r2SCAN predicts that monoclinic AlCa2 (space group C2/m) has an electronic density of states at the Fermi level N(EF) of 0.59 per eV per atom and a band value of the electronic specific heat coefficient of 4.17 mJ/(mol K²).
r2SCAN gives cubic In2La6N (space group Fm-3m) an electronic density of states at the Fermi level N(EF) of 0.45 per eV per atom and a band value of the electronic specific heat coefficient of 9.63 mJ/(mol K²).